DFT results

monoclinic Al₃NPSb(010) slab [Cm], 3.6 Å film by DFT (r2SCAN) => valence band maximum below the vacuum level 5.78 eV